Calculated properties

Crystal; Space group; Case; Functional; Remark; Result
TiSi2 (titanium disilicide); Cmcm, no. 63; suspended 0.45 nm diameter [100]-oriented nanowire, 4 atoms/cell, cell formula TiSi3; PBEsol on rescaled r²SCAN geometries; partly reconstructed from the ideal cut; density of states at the Fermi level 0.716 states/(eV atom)
indium gallium oxide (amorphous, 2 In per 1 Ga); -; "O atom (bonded to 2 In and 1 Ga; 3.81 Å from the defect) at an O vacancy holding one H (charge +1; as H on metal; the missing O was bonded to 2 In and 1 Ga; nearest metals In at 1.9 Å, Ga at 2.0 Å, In at 2.5 Å, In at 3.4 Å and In at 3.4 Å)"; LAK on r²SCAN geometries; "such values missed their lab check; a learned potential made the glass"; ¹⁷O QCC (C_Q) 2.90 MHz
O interstitial near the m-ZrO2(001)/a-SiO2 interface; -; 2.4 Å into the monoclinic ZrO2 from interface 1, bonded to 1 O at charge +2, bonded to 1 Si + 1 Zr at charge -2; HSE06; "one site in one model; a metastable level; includes a wider rearrangement of the stack; the defect moves or rebonds away from this site; not converged with the cell's size; its depth differs with its charge; this method missed its lab check"; "trap energy above the monoclinic ZrO2 valence band, +2/+1 transition 3.36 eV; thermodynamic transition level (+2/+1) below the monoclinic ZrO2 CBM 1.85 eV; E(+2/+1) − E_V, with E_V of amorphous SiO2 3.89 eV; E_CBM(a-SiO2) − ε(+2/+1) 3.58 eV"
diamond-cubic Ge; Fd-3m; interstitial Ti, at the measured lattice, charge +1, spin 3/2, about Td symmetry, nucleus: Ge with 4 Ge at 2.45 Å, 8.49 Å from the atom with the most spin, mean of 12 alike; HSE06; the isotropic part lacks core polarization; "a_iso(⁷³Ge) -0.50 MHz; ⁷³Ge axial hyperfine parameter b (defined by A∥ = a + 2b) 0.01 MHz"
wurtzite aluminum nitride; -; Ga–Zn complex (Ga_Al–Zn_Al), q = +1, S = 1, approx. Cs point group; DD-PBE0 on HSE06 geometries; -; "total spin-up minus spin-down population of the Al atoms 0.00 electrons; total spin-up minus spin-down population of the Ga atoms 0.00 electrons; total spin-up minus spin-down population of the N atoms 1.90 electrons; total spin-up minus spin-down population of the Zn atoms 0.10 electrons"
HCOO(ads) on CH2CHCHCH2-precovered Ru(0001) with a CH2CHCHCH2 areal density of 2.0 × 10^14 cm⁻²; -; simulation cell of 1.02 nm² in the surface plane; rev-vdW-DF2; -; "minimum adsorbate–surface O–Ru distance 2.14 Å; max. O-C bond length (adsorbate) 1.27 Å; d_C–H of the adsorbed species 1.11 Å"
bare Cu2O(111); -; "surface Cu atom (bonded to O, and to N of the adsorbate; 0.3 Å below the adsorbate-free surface's top heavy atom) beside intact adsorbed SiMe2(NMe2)2, coverage 0.81 per nm²"; r²SCAN ΔSCF on r²SCAN+rVV10 geometries; "its lab check passed, but had no case like this; another termination may be more stable; the surface is metastable, as it has a lower form; less sure for a transition metal in a compound"; "Cu 2p3/2 binding energy shift relative to the substrate peak 0.34 eV; initial-state Cu 2p3/2 chemical shift referenced to the substrate signal -0.18 eV; final-state contribution to the Cu 2p3/2 core-level shift relative to the substrate peak 0.52 eV"
α-AlF3(01-12) at its fivefold site; -; ligand transfer F* + SiCl3(CH3) → Cl* + SiFCl2(CH3), which hands Cl to a top Al atom (originally bonded to 5 F), 1.92 nm² cell; r²SCAN+rVV10; -; "change in zero-point energy from the adsorbed state to the transition state 0.00 eV; zero-point contribution to the energy of the transition state above the separated reactants 0.02 eV; change in zero-point energy on adsorption, before reaction 0.02 eV"
3C-SiC (F-43m) with V on 3.12% of the C sites (1.5×10²¹ cm⁻³); -; periodic array of neutral dopants, at the undoped r2SCAN lattice, site symmetry 3m, no spin-orbit coupling; LAK on r²SCAN geometries; not checked against measurements; "total magnetic moment per dopant 3 μB; on-site magnetic moment of vanadium 1.64 μB; spin moment on the atoms adjacent to V 0.06 μB"
wurtzite gallium nitride; P63mc, no. 186; substitutional B on the Ga site (B_Ga), uncharged; HSE06 (partly with r²SCAN force constants) + T-matrix; "not checked against measurements; from a small supercell, whose images affect the defect strongly"; lowest frequency of resonant phonon scattering, identified from phase shifts, sharp or broad 7.7 THz
clean α-Al2O3(0001) surface; -; "surface Al atom (bonded to 6 O; 0.7 Å below the adsorbate-free surface's top heavy atom) beside reacted SF4 (split into F3S (on O) and F (on Al)), 0.73 nm⁻² coverage"; r²SCAN ΔSCF on r²SCAN+rVV10 geometries; "its lab check passed, but had no case like this; other products may be lower"; "Al 2p3/2 binding energy shift relative to the substrate peak -0.17 eV; initial-state Al 2p3/2 chemical shift referenced to the substrate signal -0.30 eV; final-state contribution to the Al 2p3/2 core-level shift relative to the substrate peak 0.13 eV"
the reaction NiCl2* + Al* → AlCl* + NiCl* on Ni(111); -; -; r²SCAN+rVV10//rev-vdW-DF2; this method puts whole depositions too far uphill; reaction energy E_rxn, non-interacting separate adsorbates -0.39 eV